Relaxed structures from a DFT study of Ti on Si's site near the interface of Si4O5N2 on Si(001)

They can include metastable forms and reference structures, such as a clean host or a free molecule. Learned potentials proposed many of the starting structures, and made any amorphous part.

A periodic cell (H6N22O54Si153Ti, charge -2), relaxed in HSE06:
236
Lattice="11.5491 0 0 0 11.5491 0 -0.5436 -0.5228 28.8671" pbc="T T T"
O 10.924 7.334 0.195
O 3.302 11.325 0.328
O 0.405 11.369 0.311
Si 10.313 11.443 0.518
O 5.169 6.037 0.614
Si 4.941 11.261 0.648
Si 9.22 3.822 0.703
Si 4.58 7.542 0.675
Si 2.254 3.519 0.751
Si 5.202 3.294 0.863
Si 9.478 7.464 1.035
Si 2.285 7.567 1.057
Si 1.851 11.349 1.14
O 5.587 8.099 1.82
Si 9.546 1.766 1.877
Si 9.552 9.601 1.98
Si 5.478 5.249 2.064
Si 1.797 5.506 2.06
Si 5.484 1.458 2.156
Si 1.865 1.796 2.301
Si 9.361 5.542 2.284
Si 5.541 9.675 2.305
Si 1.819 9.417 2.395
Si 7.573 1.711 3.297
Si 11.36 1.85 3.445
Si 7.62 9.661 3.411
Si 3.653 5.558 3.531
Si 7.375 5.622 3.463
Si 11.402 5.559 3.455
Si 11.339 9.456 3.532
Si 3.722 1.71 3.68
Si 3.693 9.56 3.751
Si 7.496 7.625 4.743
Si 7.485 3.65 4.761
Si 11.352 7.5 4.838
Si 11.37 11.439 4.814
Si 7.583 -0.071 4.855
Si 3.704 3.685 4.942
Si 11.374 3.701 4.884
Si 3.696 7.512 4.899
Si 3.659 11.427 5.086
Si 5.643 3.676 6.246
Si 9.407 3.697 6.18
Si 1.733 7.535 6.208
Si 9.408 7.53 6.163
Si 5.637 7.561 6.212
Si 9.482 11.433 6.218
Si 1.745 3.683 6.254
Si 1.676 11.423 6.276
Si 5.666 11.412 6.258
Si 9.445 9.473 7.526
Si 1.726 1.778 7.622
Si 5.623 1.765 7.61
Si 9.454 1.79 7.58
Si 1.742 5.626 7.587
Si 5.642 5.628 7.567
Si 9.423 5.624 7.55
Si 1.714 9.467 7.557
Si 5.617 9.476 7.582
Si 3.677 1.748 8.934
Si 3.694 5.635 8.93
Si 11.355 5.626 8.936
Si 3.649 9.489 8.898
Si 7.543 9.486 8.928
Si 11.358 9.482 8.918
Si 7.537 1.754 8.951
Si 11.363 1.775 8.965
Si 7.534 5.631 8.955
Si -0.178 -0.161 10.323
Si 3.657 -0.171 10.301
Si 7.522 -0.164 10.331
Si -0.169 3.692 10.302
Si 3.683 3.675 10.268
Si 7.522 3.679 10.276
Si -0.174 7.582 10.281
Si 3.658 7.588 10.276
Si 7.534 7.577 10.291
Si 9.437 3.64 11.614
Si 1.773 3.652 11.638
Si 5.599 3.682 11.622
Si 9.465 7.607 11.629
Si 5.586 7.656 11.612
Si 1.758 -0.172 11.692
Si 5.565 -0.164 11.667
Si 9.454 -0.156 11.688
Si 1.745 7.555 11.655
Si 9.483 5.612 12.834
Si 5.54 5.687 12.839
Si 5.562 1.759 13.008
Si 1.756 5.584 12.959
Si 1.747 1.753 13.061
Si 9.439 1.76 13.054
Si 1.801 9.456 13.07
Si 5.615 9.52 13.111
Si 9.443 9.491 13.076
Si 7.516 5.769 14.035
Si -0.214 5.433 14.245
Si 3.699 5.669 14.302
Si -0.189 1.71 14.437
Si 7.476 1.726 14.378
Si 3.681 1.811 14.431
Si -0.152 9.411 14.39
Si 3.706 9.452 14.521
Si 7.552 9.619 14.52
Si 7.325 3.86 15.285
Si -0.128 7.357 15.521
Si 7.523 7.534 15.582
Si 3.611 3.803 15.734
Si -0.194 -0.242 15.788
Si 3.734 -0.104 15.801
Si -0.268 3.615 15.828
Si 3.738 7.465 15.86
Si 7.612 -0.019 16.043
Si 9.063 3.855 16.744
Si 5.616 4.448 16.784
Si 9.48 7.07 16.756
Si 5.781 6.788 16.941
Si 1.693 6.857 16.894
Si 1.74 0.205 16.985
H 1.71 1.703 17.003
Si 1.7 4.372 17.037
Si 5.571 -0.042 17.299
Si 9.67 -0.052 17.441
N 9.287 5.421 17.421
O 8.292 2.757 17.78
O 1.397 7.807 18.214
O 5.361 10.122 18.221
O 6.022 3.947 18.336
N 5.632 1.343 18.422
N 9.755 7.635 18.398
O 9.453 10.234 18.444
O 10.241 1.087 18.514
O 1.975 3.727 18.539
O 6.285 6.973 18.506
Si 6.882 2.598 18.585
Si 9.695 6.017 18.942
Si 1.839 -0.045 19.308
Si 9.377 8.939 19.397
O 11.119 5.462 19.48
N 3.546 -0.103 19.61
O 3.421 8.669 19.571
Si 4.423 9.948 19.552
Si 1.814 8.368 19.654
Si 4.522 1.322 19.777
N 1.039 1.495 19.922
Si 7.139 7.071 19.878
Si 10.866 1.307 20.004
Si 1.911 3.048 20.007
N 7.795 8.675 20.012
N 1.179 9.987 19.974
O 7.369 2.318 20.096
N 8.491 5.95 20.132
N 3.469 2.528 20.559
O 1.359 7.115 20.674
O 10.375 9.029 20.728
O 7.543 -0.298 20.821
O 10.101 2.484 20.823
Si 0.447 5.718 20.82
O 5.405 9.711 20.817
O 10.644 -0.006 20.918
H 6.152 6.847 20.938
O 1.319 4.303 20.963
Si 7.008 9.744 21.069
Si -0.077 10.176 21.126
Si 7.011 1.187 21.216
N 5.338 1.151 21.331
Si 9.028 5.669 21.731
N 10.762 5.895 22.048
H 2.866 0.539 22.078
Si 3.857 1.616 22.058
Si 9.216 2.672 22.186
O 8.636 4.171 22.188
O 7.945 1.684 22.432
O 8.111 6.704 22.572
O 7.314 9.27 22.602
O 0.638 10.278 22.588
Si 7.24 7.823 23.328
O 5.657 7.428 23.38
O 10.154 2.402 23.452
O 3.953 2.045 23.631
Si 10.967 6.17 23.743
H 1.26 4.739 23.766
O 10.793 7.739 24.142
Si 1.039 10.849 24.076
N 0.88 5.492 24.323
O 3.27 8.114 24.324
O 2.503 -0.034 24.354
O -0.018 0.444 24.425
H 7.125 4.373 24.39
O 9.646 5.53 24.457
Si 4.735 7.52 24.706
Si 10.477 1.589 24.797
Si 3.587 1.055 24.913
N 7.839 7.765 24.93
N 0.908 9.486 25.088
N 7.141 4.968 25.204
Si 8.409 6.113 25.336
O 4.907 0.268 25.425
O 4.634 6.037 25.389
Si 10.932 8.786 25.378
O 9.207 0.905 25.537
Si 2.239 8.533 25.526
O 9.795 9.923 25.456
O -0.438 2.666 25.787
N 5.392 8.625 25.845
Si 1.382 5.601 25.978
N 7.275 10.567 26.042
O 3.061 1.981 26.129
Si 7.069 8.845 26.054
Si 5.762 5.16 26.198
O 1.889 7.113 26.207
Si 8.906 11.033 26.254
O 2.468 4.474 26.411
O 2.986 9.428 26.627
Si 5.923 -0.073 26.668
N 5.109 3.698 26.82
O 10.931 8.019 26.791
N 8.923 6.216 26.948
Si 3.417 3.307 27.04
N 0.056 5.387 27.021
Si 4.457 9.114 27.192
O 6.471 1.315 27.293
Ti -0.389 3.558 27.338
O 6.338 6.054 27.433
Si 10.503 6.598 27.461
O 7.474 8.401 27.564
O 9.246 -0.477 27.84
N 5.103 10.547 27.898
Si 6.068 2.755 27.961
Si 7.667 6.82 27.966
O 4.336 7.895 28.223
O 0.763 2.674 28.33
O 7.414 3.434 28.526
O 9.845 3.567 28.479
H 1.24 7.284 28.561
N 3.211 3.008 28.748

A periodic cell (H12N44O108Si307Ti), relaxed in HSE06:
472
Lattice="11.5491 11.5491 0 -11.5491 11.5491 0 -0.5436 -0.5228 28.8671" pbc="T T T"
O -0.627 7.336 0.193
O -0.633 18.831 0.164
O -11.16 11.377 0.349
O 0.391 11.355 0.334
O -8.25 11.33 0.354
O 3.304 11.319 0.351
Si -1.251 11.423 0.519
Si 10.296 11.439 0.522
O 5.16 6.039 0.617
Si -6.609 11.254 0.639
Si 4.946 11.252 0.641
Si -2.248 15.386 0.578
O 5.155 17.58 0.622
Si 2.247 3.523 0.74
Si -2.327 3.825 0.697
Si -6.97 7.539 0.683
Si 4.576 7.545 0.678
Si 2.188 15.109 0.666
Si -6.341 14.849 0.843
Si 5.165 14.832 0.844
Si -2.075 7.46 1.02
Si -2.074 18.997 1.002
Si 2.278 19.131 1.046
Si 2.278 7.575 1.05
Si 1.845 11.348 1.142
Si -9.703 11.356 1.154
O 5.568 8.085 1.85
Si -1.985 13.34 1.832
O -5.99 8.078 1.866
Si 9.546 13.321 1.883
Si -2.001 9.587 1.986
Si 9.555 9.581 1.968
Si 1.793 17.07 2.046
Si 1.799 5.514 2.058
Si -6.061 13.013 2.147
Si -6.074 16.798 2.06
Si 5.463 16.783 2.06
Si 5.477 13.007 2.154
Si 1.842 13.375 2.249
Si -2.17 17.068 2.233
Si -2.186 5.546 2.282
Si -6.018 9.669 2.307
Si 5.536 9.669 2.305
Si -9.683 13.354 2.309
Si 1.815 9.418 2.398
Si 1.816 20.969 2.398
Si -3.964 13.27 3.277
Si 7.566 13.26 3.303
Si -3.937 9.657 3.41
Si 7.619 9.653 3.402
Si -0.192 13.408 3.426
Si -0.15 17.107 3.44
Si -4.153 17.156 3.433
Si -0.189 1.857 3.451
Si -4.177 5.615 3.456
Si -0.146 5.557 3.456
Si 3.653 5.561 3.53
Si -0.212 9.455 3.532
Si 3.644 17.107 3.526
Si -0.213 21.004 3.527
Si -7.822 13.26 3.68
Si 3.695 13.27 3.651
Si -7.862 9.565 3.757
Si 3.688 9.564 3.753
Si -4.062 7.619 4.731
Si 7.501 7.612 4.717
Si -4.051 15.198 4.746
Si -0.193 7.499 4.83
Si -0.185 11.448 4.795
Si 11.364 11.441 4.805
Si -3.967 11.486 4.835
Si 7.575 11.473 4.845
Si 7.493 15.199 4.758
Si -0.196 19.047 4.822
Si -0.172 3.704 4.888
Si 3.699 7.514 4.891
Si -7.842 15.235 4.938
Si 3.699 15.232 4.932
Si -0.172 15.252 4.871
Si 3.695 19.061 4.888
Si -7.896 11.433 5.085
Si 3.639 11.443 5.067
Si -2.145 7.531 6.149
Si -2.142 19.081 6.146
Si -2.138 3.699 6.181
Si 1.736 7.535 6.2
Si -5.917 7.559 6.205
Si 5.642 7.556 6.196
Si -5.882 11.419 6.246
Si -2.071 11.442 6.202
Si 5.652 11.419 6.239
Si 9.476 11.439 6.207
Si -5.899 15.222 6.232
Si -2.135 15.247 6.172
Si 1.745 15.231 6.247
Si 5.641 15.219 6.233
Si 1.732 19.082 6.195
Si 1.751 3.683 6.253
Si -9.879 11.431 6.269
Si 1.665 11.433 6.265
Si -2.104 9.478 7.518
Si 1.709 9.475 7.545
Si 9.444 9.475 7.52
Si -2.129 17.177 7.546
Si 1.71 21.02 7.545
Si 1.724 1.779 7.624
Si -5.903 5.626 7.563
Si -2.131 5.629 7.551
Si 1.747 5.629 7.588
Si -5.93 9.479 7.573
Si 5.616 9.477 7.566
Si -5.922 13.315 7.605
Si -2.095 13.34 7.578
Si 1.722 13.328 7.62
Si 5.623 13.312 7.604
Si 9.453 13.339 7.583
Si -5.898 17.177 7.562
Si 1.744 17.177 7.585
Si -0.195 5.633 8.931
Si 3.7 5.633 8.921
Si -7.902 9.496 8.88
Si -4.006 9.486 8.919
Si -0.192 9.485 8.908
Si 3.647 9.494 8.878
Si 7.539 9.488 8.916
Si -7.869 13.301 8.927
Si -4.012 13.306 8.949
Si 3.677 13.3 8.926
Si 7.535 13.305 8.95
Si -0.195 17.181 8.928
Si 3.696 17.181 8.92
Si -0.191 21.034 8.909
Si -0.186 1.779 8.965
Si -4.016 5.63 8.955
Si -0.186 13.328 8.963
Si -4.013 17.18 8.953
Si -0.174 -0.162 10.315
Si -4.026 3.68 10.276
Si -0.173 3.697 10.296
Si -7.888 7.595 10.256
Si -4.015 7.58 10.286
Si -0.174 7.588 10.274
Si 3.659 7.596 10.257
Si 7.532 7.581 10.283
Si -7.89 11.381 10.289
Si -4.023 11.388 10.324
Si -0.175 11.387 10.314
Si 3.659 11.38 10.288
Si 7.525 11.387 10.324
Si -7.864 15.226 10.262
Si -4.025 15.231 10.275
Si -0.173 15.245 10.294
Si 3.684 15.225 10.261
Si -0.174 19.135 10.273
Si -2.111 3.646 11.614
Si 1.772 3.66 11.634
Si -2.085 7.608 11.629
Si -5.965 7.662 11.607
Si 5.582 7.661 11.606
Si -5.949 15.234 11.623
Si -2.111 15.193 11.612
Si 1.772 15.207 11.632
Si 5.599 15.232 11.623
Si 1.748 19.107 11.65
Si -2.086 19.156 11.626
Si 1.746 7.559 11.653
Si -9.786 11.379 11.687
Si -5.982 11.388 11.662
Si -2.092 11.393 11.683
Si 1.762 11.377 11.685
Si 5.566 11.388 11.662
Si 9.457 11.394 11.682
Si -2.063 5.615 12.836
Si -6.008 5.693 12.835
Si 5.538 5.694 12.836
Si -2.066 17.163 12.832
Si -2.104 1.763 13.049
Si 1.757 5.588 12.959
Si -5.982 13.31 13.01
Si -2.105 13.312 13.05
Si 5.566 13.309 13.011
Si 1.758 17.136 12.955
Si 1.747 1.757 13.055
Si -9.744 9.459 13.072
Si -5.931 9.523 13.108
Si -2.101 9.494 13.074
Si 1.801 9.46 13.076
Si 5.615 9.522 13.107
Si 9.447 9.493 13.07
Si 1.747 13.304 13.053
Si -4.031 5.777 14.026
Si -4.033 17.323 14.024
Si -0.211 5.438 14.243
Si -0.212 16.984 14.236
Si 3.697 5.673 14.297
Si 3.7 17.22 14.292
Si -0.185 1.71 14.432
Si -0.153 9.418 14.394
Si -4.067 13.275 14.372
Si -0.184 13.257 14.43
Si 7.482 13.278 14.371
Si -7.872 13.364 14.424
Si 3.675 13.36 14.425
Si -0.15 20.962 14.385
Si -7.835 9.457 14.517
Si 3.711 9.456 14.519
Si -3.993 9.626 14.512
Si 7.554 9.623 14.507
Si -4.217 3.866 15.273
Si -4.223 15.411 15.271
Si -0.123 7.361 15.523
Si -0.124 18.906 15.515
Si -4.015 7.542 15.576
Si -4.018 19.089 15.572
Si 3.606 3.81 15.732
Si 3.607 15.357 15.727
Si -0.268 3.615 15.826
Si -11.733 11.307 15.787
Si -0.189 11.315 15.798
Si 3.728 11.448 15.803
Si -7.812 11.451 15.8
Si -0.27 15.162 15.819
Si -7.803 7.465 15.853
Si 3.741 7.467 15.86
Si 7.613 11.536 16.042
Si -3.932 11.54 16.05
Si -2.485 3.864 16.742
Si -2.489 15.405 16.735
Si -2.063 7.077 16.766
Si -5.931 15.993 16.78
Si 5.617 15.998 16.774
Si -2.065 18.618 16.757
Si -5.76 6.797 16.938
Si 5.786 6.793 16.935
Si 1.693 6.874 16.914
Si 1.698 18.412 16.894
Si 1.742 11.742 17.006
Si -9.802 11.752 16.99
H 1.723 13.241 16.996
H -9.828 13.251 16.971
Si 1.699 15.915 17.041
Si 1.7 4.373 17.05
Si -5.977 11.514 17.306
Si 5.568 11.511 17.3
N -2.256 5.428 17.416
Si 9.673 11.493 17.444
N -2.261 16.969 17.405
Si -1.874 11.515 17.464
O -3.259 2.752 17.754
O -3.261 14.301 17.755
O 1.389 7.831 18.221
O -6.191 10.119 18.202
O 5.353 10.12 18.202
O 1.4 19.364 18.202
O -5.516 15.497 18.324
O 6.031 15.499 18.316
N -1.789 7.642 18.399
O -2.083 10.238 18.442
O 9.447 10.22 18.422
N -5.911 12.897 18.42
N 5.63 12.899 18.407
N -1.794 19.178 18.39
O -1.3 1.081 18.505
O 1.983 3.718 18.537
O -5.25 6.974 18.494
O 6.292 6.972 18.49
O -1.312 12.668 18.521
O 1.974 15.264 18.531
Si -4.658 14.146 18.591
Si 6.886 14.146 18.577
Si -1.85 6.021 18.948
Si -1.857 17.558 18.938
Si -9.702 11.505 19.32
Si 1.837 11.504 19.341
Si -2.166 8.946 19.408
Si -2.173 20.483 19.394
O -0.423 5.466 19.472
Si -7.122 9.947 19.544
Si 4.422 9.949 19.545
O -0.428 17.003 19.458
O -8.125 8.668 19.552
O 3.416 8.675 19.559
N -7.993 11.45 19.6
N 3.549 11.451 19.598
Si 1.811 8.376 19.675
Si 1.818 19.918 19.652
Si -7.017 12.874 19.786
Si 4.524 12.876 19.773
N 1.044 1.491 19.916
Si -4.407 7.075 19.878
N 1.039 13.045 19.931
Si -4.413 18.615 19.874
Si -0.678 1.302 20.004
Si 1.916 3.044 20.014
N -3.751 8.679 20.008
N 7.795 8.668 20.005
N -10.363 9.987 19.976
N 1.186 9.994 20.03
Si -0.685 12.873 20.023
Si 1.915 14.597 20.011
N -3.057 5.949 20.13
O -4.153 13.862 20.091
O 7.38 13.863 20.079
N -3.066 17.484 20.12
N -8.077 14.072 20.565
N 3.474 14.08 20.555
O 1.362 7.112 20.675
O -1.173 9.034 20.741
O 1.354 18.661 20.657
O -1.17 20.574 20.715
O -1.442 2.48 20.817
Si 0.448 5.716 20.822
O -6.14 9.714 20.804
O 5.408 9.711 20.802
O 7.548 11.247 20.804
O -3.999 11.251 20.826
Si 0.441 17.264 20.806
H 6.137 6.839 20.921
H -5.406 6.85 20.927
O -0.94 11.542 20.89
O 10.649 11.536 20.913
O -1.407 14.038 20.896
O 1.318 4.3 20.958
O 1.321 15.856 20.952
Si -4.539 9.747 21.071
Si 7.01 9.743 21.062
Si -0.073 21.718 21.131
Si -0.096 10.198 21.161
Si -4.512 12.741 21.228
Si 7.021 12.733 21.206
N -6.191 12.717 21.333
N 5.347 12.704 21.318
Si -2.522 5.665 21.734
Si -2.534 17.208 21.725
N -0.789 5.9 22.044
N -0.798 17.435 22.027
H -8.653 12.064 22.077
H 2.879 12.089 22.075
Si -7.68 13.159 22.066
Si 3.87 13.167 22.058
Si -2.321 2.664 22.187
O -2.9 4.164 22.189
O -2.915 15.715 22.206
Si -2.304 14.227 22.258
O -3.57 13.223 22.447
O 7.954 13.228 22.422
O -3.452 6.694 22.57
O -4.244 9.263 22.601
O 7.311 9.269 22.594
O -10.916 10.259 22.596
O 0.55 10.388 22.647
O -3.456 18.249 22.555
Si -4.322 7.816 23.325
Si 7.228 7.822 23.318
O -1.382 2.378 23.449
O -5.906 7.424 23.382
O 5.643 7.437 23.374
O -7.608 13.586 23.639
O 3.97 13.593 23.63
O -1.4 14.005 23.568
Si -0.579 6.18 23.739
H 1.283 16.329 23.717
Si -0.6 17.715 23.721
H 1.248 4.73 23.77
O -0.744 7.751 24.138
Si -10.513 10.816 24.091
Si 1.011 10.919 24.136
O -0.776 19.293 24.086
N 0.881 5.495 24.318
O 3.254 8.137 24.323
N 0.844 17.012 24.317
O -0.019 0.413 24.446
H -4.427 4.368 24.389
O -8.307 8.066 24.355
O -9.051 11.491 24.366
O 2.514 11.517 24.35
H -4.479 15.933 24.351
O -1.917 17.084 24.449
O -1.9 5.541 24.456
O 0.045 12.12 24.598
Si -6.824 7.505 24.71
Si 4.716 7.529 24.695
Si -1.065 1.568 24.797
N -3.719 7.761 24.929
Si -7.978 12.593 24.916
Si 3.599 12.6 24.906
Si -1.071 13.226 24.94
N -3.721 19.306 24.922
N 0.893 9.521 25.108
N 0.896 20.997 25.103
N -4.405 4.956 25.209
N -4.444 16.514 25.175
Si -3.143 6.11 25.331
Si -3.168 17.646 25.315
O -6.912 6.025 25.4
O 4.603 6.043 25.378
Si -0.626 8.801 25.373
O -1.761 9.944 25.438
O -6.655 11.813 25.43
O 4.918 11.817 25.427
Si -0.632 20.291 25.36
Si 2.224 8.555 25.524
O 9.793 9.886 25.496
O 9.214 12.436 25.543
Si -9.342 8.473 25.555
O -2.341 12.483 25.614
O -0.435 2.655 25.786
N -6.17 8.622 25.843
N 5.383 8.621 25.845
Si 1.379 5.612 25.97
Si -4.49 8.843 26.049
Si 7.063 8.837 26.047
N -4.282 10.566 26.043
N 7.276 10.558 26.049
O -0.546 14.327 25.986
Si 1.343 17.085 25.968
O -8.506 13.524 26.132
O 3.062 13.514 26.127
Si -5.785 5.148 26.199
O 1.869 7.13 26.202
Si -5.815 16.712 26.175
O 1.828 18.602 26.232
Si -2.653 11.032 26.261
Si 8.906 11.017 26.259
O 2.456 4.479 26.421
O 2.475 16.01 26.388
O 2.978 9.431 26.639
O -8.593 9.357 26.669
Si -5.636 11.471 26.663
Si 5.929 11.473 26.667
O -0.626 19.445 26.731
O -0.642 8.031 26.787
N -6.452 15.244 26.81
N 5.105 15.236 26.824
N -2.634 6.213 26.947
N -2.671 17.719 26.936
N 0.05 5.391 27.017
Si 3.409 14.844 27.02
Si -8.144 14.853 27.028
N 0.003 16.791 27.012
Si -7.099 9.098 27.194
Si 4.453 9.115 27.188
Ti -0.399 3.564 27.321
O -5.092 12.856 27.305
O 6.477 12.856 27.312
O -5.216 6.032 27.447
Si -0.401 15.155 27.357
O -5.247 17.597 27.423
Si -1.082 18.052 27.43
Si -1.054 6.605 27.451
O -4.091 8.396 27.564
O 7.468 8.386 27.559
N -6.463 10.542 27.895
N 5.103 10.547 27.901
O -2.322 11.025 27.853
O 9.235 11.071 27.853
Si -5.475 14.312 27.936
Si -3.91 18.351 27.945
Si -3.892 6.816 27.955
Si 6.054 14.295 27.961
O 4.339 7.912 28.244
O 0.704 14.376 28.225
O 0.736 2.679 28.345
O -7.172 7.896 28.253
O -1.668 15.143 28.325
O -1.729 3.569 28.456
O -4.116 14.981 28.492
O -4.171 3.427 28.582
H 1.232 7.285 28.555
H 1.218 18.839 28.556
N 3.175 14.546 28.735
N -8.343 14.556 28.749
